{"compound": "KLaZrTiO6", "space_group": "I-4", "method": "MS2", "conduction-band effective mass [m0]": 1.56}
{"compound": "Cs4BiNbBr9Cl3", "space_group": "Cm", "method": "DFT (PBE)", "remark": "doubtful", "conduction-band effective mass [m0]": 3.66}
{"compound": "Cs8Mg4SbAs3I4", "space_group": "P1", "method": "DFT-LDA", "conduction-band effective mass [m0]": 0.21}
{"compound": "Li6VBr4Cl4", "space_group": "I4/mmm", "method": "r2SCAN meta-GGA", "conduction-band effective mass [m0]": 1.42}